Simulation summary

## LaSF (001) (P4/nmm) deposited on V2Se9 (110) (C2/c)
r²SCAN+rVV10 with HSE06 band edges results
valence band offset (LaSF relative to V2Se9): -0.93 eV
conduction band offset (LaSF relative to V2Se9): -0.11 eV